DFT results

compound & case & functional & remark & mean bond length in cation layer 13 (counted from the polarization's positive face) [Å] & mean bond length in cation layer 14 (counted from the polarization's positive face) [Å] & mean bond length in cation layer 15 (counted from the polarization's positive face) [Å] & mean bond length in cation layer 16 (counted from the polarization's positive face) [Å] \\
\hline
free-standing (011) slab of polar orthorhombic (Pca21) HfO$_2$ with 16 cation layers & polar c axis, bare surfaces, positive and negative faces defined by the polarization before relaxation & r2SCAN+rVV10 & not checked against measurements; the film left that phase as it relaxed, and what it became depends on the search; the phase may yet survive in DFT; a lower form may have been missed & 2.118 & 2.109 & 2.128 & 2.104 \\